Computed values

## Cu3MgV4O14 [P1], pair: Cu Mg
PET-OMATPES, in a cluster expansion on structures that the potential relaxed and DFT didn't results
remark: not scaled to DFT
antisite fraction at 1000 K (MLIP cluster expansion scaled to DFT): 75 %
E_ord (MLIP-CE, scaled to DFT): 0.0 meV atom⁻¹